polar orthorhombic (Pca2_1) HfO2, Sn on 6.25% of cation sites, uncompensated O vacancies on 3.12% of O sites, zero stress, single Hf30Sn2O62 SQS, single domain, axis 1 ∥ long axis, axis 3 ∥ P (fluorite reference) by r²SCAN (remark: not checked against measurements) => elastic tensor component C44 87 GPa, elastic tensor component C55 83 GPa, elastic tensor component C66 112 GPa
polar orthorhombic (Pca21) HfO2 with N on 3.12% of the anion sites and compensating vacancies on 1.56% of the O sites, stress-free, Hf32O61N2 cell, single domain, axis 1 the long one and 3 along the polarization as counted from fluorite by r²SCAN (remark: not checked against measurements) => elastic tensor component C44 92 GPa, elastic tensor component C55 89 GPa, elastic tensor component C66 127 GPa
HfO2 in the polar orthorhombic Pca2_1 phase, single-domain (111) epitaxial film at -1% in-plane biaxial strain, 1 ∥ long axis, 3 ∥ polarization defined relative to the fluorite phase by r²SCAN (remark: not checked against measurements) => elastic tensor component C44 100 GPa, elastic tensor component C55 101 GPa, elastic tensor component C66 144 GPa
polar orthorhombic (Pca21) Hf0.5Zr0.5O2 with Bi on 18.8% of the cation sites and compensating vacancies on 4.69% of the O sites, zero stress, single Hf13Zr13Bi6O61 SQS, single domain, axis 1 ∥ long axis, axis 3 ∥ P (fluorite reference) by DFT-LDA (remark: not checked against measurements; the polar phase is strongly distorted) => elastic tensor component C44 66 GPa, elastic tensor component C55 66 GPa, elastic tensor component C66 73 GPa
polar orthorhombic (Pca21) HfO2 with In on 6.25% of the cation sites and compensating vacancies on 1.56% of the O sites, (111) thin film under -2% epitaxial strain, equal biaxial, one Hf30In2O63 SQS supercell, single-domain, Cartesian 1 along the longest lattice vector of the polar cell, 3 along +P with fluorite as the zero of polarization by DFT-LDA (remark: not checked against measurements) => elastic tensor component C44 91 GPa, elastic tensor component C55 97 GPa, elastic tensor component C66 132 GPa
polar orthorhombic (Pca21) Hf0.5Zr0.5O2 with Y on 12.5% of the cation sites, Ce on 6.25% of the cation sites and compensating vacancies on 3.12% of the O sites, stress-free, one quasi-random Hf13Zr13Y4Ce2O62 cell, single domain, axis 1 the long one and 3 along the polarization as counted from fluorite by HSE (remark: not checked against measurements; the polar phase is strongly distorted; a more distorted form of the stress-free polar phase is lower) => elastic tensor component C44 72 GPa, elastic tensor component C55 58 GPa, elastic tensor component C66 79 GPa
HfO2:(La,Ta) in the polar Pca2₁ phase, on 6.25% and 6.25% of cation sites respectively, (001) thin film under 0% epitaxial strain, equal biaxial, one Hf28La2Ta2O64 SQS supercell, single-domain, Cartesian 1 along the longest lattice vector of the polar cell, 3 along +P with fluorite as the zero of polarization by GGA-PBEsol (remark: not checked against measurements) => elastic tensor component C44 86 GPa, elastic tensor component C55 83 GPa, elastic tensor component C66 122 GPa
polar o-phase (Pca21) Hf0.25Zr0.75O2 containing uncompensated O vacancies at a site concentration of 4.69%, zero stress, single Zr24Hf8O61 SQS, single domain, axis 1 ∥ long axis, axis 3 ∥ P (fluorite reference) by r²SCAN+rVV10 (remark: not checked against measurements) => elastic tensor component C44 89 GPa, elastic tensor component C55 92 GPa, elastic tensor component C66 130 GPa